First-principles data

Calculations on a free-standing (001) film of 6 cation layers cut from monoclinic (P21/c) ZrO2 (with 2 H2O taken up on each face per 27 Å² cell) with r2SCAN+rVV10 (remark: not checked against measurements; sensitive to the arrangement of H; the k-mesh can miss a band edge) yield an ionisation energy (mean of both faces) of 6.46 eV, an electron affinity (mean of both faces) of 2.24 eV and a calculated band gap (counting any surface states) of 4.23 eV.